Simulation summary

Compound	Symmetry	Theory	Remark	Mean electron effective mass [m_e]
Li2Ga2S2TeSe	C2	r2SCAN	-	0.33
Ba1 Cd1 O1 S1	#186	r2SCAN+D3(BJ)-ATM	-	0.27
Cl4 Rb3 Tl1	#139	rev-vdW-DF2	-	0.66
Cs2 Ge1 Hg1 Se4	#121	r2SCAN	doubtful	0.53
cubic perovskite barium metasilicate	-	MS-PBEl	-	0.22
Ca2 O6 Sc1 Ta1	#123	LAK	-	0.65
In2 O6 Sn1 Sr1	#146	LDA	-	0.22
La1 N6 W2 Y1	#38	PBEsol	-	0.75
Au4 Br1 Cl1 Cs6	#139	rMS-RPBEl	-	0.55
Bi1 O1 Sb1 Se2	#36	LDA	doubtful: it relaxed to a cell whose proportions differ from the given one's by over 8%	0.21
BaSnSb2O8	P-3m1	r2SCAN	-	0.37
Al1 As1 Ga4 P4	#160	PBEsol	-	0.37
Ag1 Rb1 Te1	#194	GAM	-	0.07
MgZnCdSe2Te	Cm	r2SCAN	-	0.13
K1 Rb3 Se1 Te1	#160	PBEsol	-	0.30
Cs1 I6 In2 Y1	#146	PBEsol	-	2.11
TiZrPtS6	P3m1	HSE06+D3(BJ)	-	0.65
SnPbCd2SeTe3	Pm	r2SCAN+rVV10	doubtful	0.15
Ca2 N1 O3 Ta1	#63	r2SCAN	-	0.31
CsNaSn2Cl6	R3	SG4	-	1.21
Ca2AuP	R3m	r2SCAN	-	0.48
RbNaNb2O6	Pm	SG4	doubtful: the cell's symmetry or starting geometry may have kept it from a lower structure	0.42
GaB4AsP3Sb	P1	PBEsol	doubtful	0.31
NaPt2Se3	R-3m	LDA	-	0.24